{"compound": "Na6AsPSe8", "space_group": "P-4, #81", "system": "biaxial ε_∥ = -1.5%, (001) plane", "method": "MACE-MPA-0 (machine-learned potential)", "remark": "doubtful", "total energy per atom referenced to zero strain [meV atom⁻¹]": 1.356, "average in-plane normal stress (+ tensile, − compressive) [GPa]": -0.558}
{"compound": "Ba2TiPbO6", "space_group": "Amm2, #38", "system": "-4.5% uniaxial deformation along [100], cell otherwise fixed", "method": "DFT-PBEsol", "CBM effective mass [m0]": 0.78}
{"compound": "InCu7O4", "space_group": "C2/m, #12", "method": "DFT-PBEsol", "remark": "doubtful: the gap is so narrow that the bands may be inverted", "CBM effective mass [m0]": 0.16}
{"compound": "TaNbCo4", "space_group": "R-3m", "system": "spins alternating (11-20) planes", "method": "DFT (r2SCAN)", "remark": "doubtful: it includes the strain energy of another functional's geometry", "ΔE vs. the FM-initialized calculation [meV per Co atom]": 66.22}